Computed values

We ran GGA-PBEsol on the step (edge ∥ [010]) on the (100) surface (Al termination) of NiAl intermetallic [Pm-3m, no. 221] ((301) vicinal, 8.6 Å terraces, step height 1 layer, no reconstruction, 2nd-lowest-energy edge termination (PBEsol, midpoint μ), min. CN = 6 at Al, Al excess 0.5 atoms/period vs bulk + terraces) and found that its number of missing neighbors within 2.98 Å per step period, in excess of those of the terraces is 6, its period along the step edge is 2.86 angstrom and its step height h is 2.86 angstrom.